DFT results

DFT (r2SCAN) predicts that TiRuO4 (titanium ruthenium oxide) (I41md) has a B0 of 248 GPa.
DFT (r2SCAN) predicts that IrSiO4 (P21) has a volume per atom of 11.4 Å^3/atom.
spin-polarised G0W0 from HSE06 (with r2SCAN+U's spin-orbit coupling added) gives Cu2CoO2 (copper cobalt oxide) (Cccm) (start: HSE06) a fundamental gap from one-shot GW on top of HSE06 including spin–orbit effects of 3.03 eV, a conduction band edge spin splitting (HSE06+G0W0 with SOC) of 0.00 eV and an energy of the lowest unoccupied d state above the CBM (G0W0 on HSE06, with SOC) of 0.00 eV.
r2SCAN+rVV10 gives Ge2SiS6 (Ccce) a theoretical minimum direct band gap of 1.93 eV.
r2SCAN+U+rVV10 gives PbMnGeO4 (Pnma) a calculated density of 6.89 g cm⁻³.
G0W0 from r2SCAN (with r2SCAN's spin-orbit coupling added) gives BiS2 (bismuth sulfide) (C2/m) a minimum vertical band gap from one-shot GW with spin-orbit coupling of 1.34 eV and a theoretical minimum direct gap minus fundamental gap from G0W0 with spin-orbit coupling of 0.07 eV.
DFT (r2SCAN) gives a (10-11) slab of hexagonal NiTe a surface energy per unit area of 0.29 J m-2.
DFT (r2SCAN) predicts that intermetallic HfFe2Pt5 (P4/mmm) (remark: the magnetic order is undecided) has a magnetic moment of 0.93 μB per atom.
r2SCAN+rVV10 gives Re2RuZn2P3 (Pm) a calculated density of 10.07 g cm⁻³, an energy above the lowest-energy combination of other phases of 95 meV per atom, a cohesive energy per atom of 4.89 eV per atom and an electronic DOS g(EF) of 0.25 per eV per atom.
r2SCAN+DMFT at 600 K with a fixed double counting gives NaMn4N4 (sodium manganese nitride) (I4/m) (double counting: fixed, bands: r2scan, kelvin: 600) a magnetic-ion PDOS normalized to the total DOS at the poorer DMFT gap edge (0 when the gap is absent or determined by a wide band) of 0.00 %.
DFT (r2SCAN) predicts that Li2Ti2VN5 (lithium titanium vanadium nitride) (P-1) has a volume per atom of 10.8 Å^3/atom.
DFT (r2SCAN) gives a (110) slab of BeCN2 (Cmc21) a surface energy per unit area of 0.36 J m-2.
DFT (r2SCAN) predicts that ScGa2N3 (scandium gallium nitride) (Imm2) has a calculated density of 5.34 g cm⁻³, an energy above the lowest-energy combination of other phases of 267 meV per atom and a cohesive energy per atom of 4.91 eV per atom.
DFT (r2SCAN) gives intermetallic ScTi2Mn (P63/mmc) an enthalpy of formation of 0.14 eV per atom.
r2SCAN+rVV10 gives SrZnSb3 (strontium zinc antimonide) (C2/m) a volume per atom of 28.5 Å^3/atom.
DFT (r2SCAN) gives CaBi2ZrS6 (calcium bismuth zirconium sulfide) (P21/c) an enthalpy of formation of -1.21 eV per atom.
DFT (r2SCAN) predicts that GdMoO5 (gadolinium molybdenum oxide) (P21/c) has a B0 of 72 GPa.
DFT (r2SCAN) predicts that GaTiN (gallium titanium nitride) (P3m1) has an enthalpy of formation of -1.10 eV per atom.
DFT (r2SCAN) predicts that a (114) slab of BaCoO2 (barium cobalt oxide) (C2) has a surface energy per unit area of 0.67 J m-2.
DFT (r2SCAN) predicts that Nb2Mn3Te (niobium manganese telluride) (C2) has a volume per atom of 16.0 Å^3/atom.
hybrid DFT (HSE06) predicts that CaRu2O6 (Pnma) has a theoretical energy band gap of 1.43 eV.
DFT (r2SCAN) predicts that Nb7V2O9 (P4/mmm) has a maximum atomic magnetic moment μ_max of 1.44 μB, a saturation magnetisation μ_0M_s of 0.01 T and a spin polarization ratio at the Fermi energy (absolute value) of 4 %.
r2SCAN+U predicts that Fe3AsO6 (R3) has a volume per atom of 16.4 Å^3/atom.
DFT (r2SCAN) predicts that a (112) slab of TiV2C (titanium vanadium carbide) (P4/nmm) has a WF of 3.76 eV.
DFT (r2SCAN) predicts that a (010) slab of Mn2Rh2H (manganese rhodium hydride) (Cmce) has a surface energy per unit area of 1.74 J m-2.
r2SCAN+rVV10 gives InNbO3 (Pca21) a volume per atom of 14.3 Å^3/atom.
DFT (r2SCAN) gives Au2RuMoO6 (gold ruthenium molybdenum oxide) (P-1) a calculated density of 8.83 g cm⁻³, an energy above the lowest-energy combination of other phases of 70 meV per atom, a cohesive energy per atom of 4.72 eV per atom and an electronic DOS g(EF) of 0.23 per eV per atom.
r2SCAN+rVV10 predicts that ZnRh2SiS6 (P-31c) has a theoretical minimum direct band gap of 1.45 eV.
DFT (r2SCAN) predicts that NaLi12Ni4CuN6 (P-3m1) has an enthalpy of formation of -0.37 eV per atom.
DFT (r2SCAN) predicts that a (102) slab of Mn5BeB2 (manganese beryllium boride) (I4/mcm) has a surface energy per unit area of 2.29 J m-2.
DFT (r2SCAN) gives the (011) surface of Sr3Ca3Ti2Ge4O18 (P1) a surface energy per unit area of 1.28 J m-2.
DFT (r2SCAN) gives a (221) slab of L12 ZrPt3 a surface energy per unit area of 2.15 J m-2.